G0W0@ωB97X-D3(BJ)//ωB97X-D3(BJ) run on gaseous MoF5(hmds), name: (bis(trimethylsilyl)amido)pentafluoromolybdenum (remark: not checked against measurements) finished: electron binding energy of occupied level 31, numbered downward from the highest with degenerate levels taken together = 23.4 eV, electron binding energy of occupied level 32, numbered downward from the highest with degenerate levels taken together = 23.5 eV, electron binding energy of occupied level 33, numbered downward from the highest with degenerate levels taken together = 25.8 eV, electron binding energy of occupied level 34, numbered downward from the highest with degenerate levels taken together = 35.1 eV, electron binding energy of occupied level 35, numbered downward from the highest with degenerate levels taken together = 36.1 eV
G0W0@ωB97X-D3(BJ)//ωB97X-D3(BJ) run on gaseous Rh(acac)(C2H4)2, name: (acetylacetonato)bis(ethylene)rhodium (remark: not checked against measurements) finished: electron binding energy of occupied level 31, numbered downward from the highest with degenerate levels taken together = 31.2 eV
G0W0@ωB97X-D3(BJ)//ωB97X-D3(BJ) run on gaseous RuH(iPr-amd)(CO)2, name: dicarbonyl(N,N'-diisopropylacetamidinato)hydridoruthenium (remark: not checked against measurements) finished: electron binding energy of occupied level 31, numbered downward from the highest with degenerate levels taken together = 34.1 eV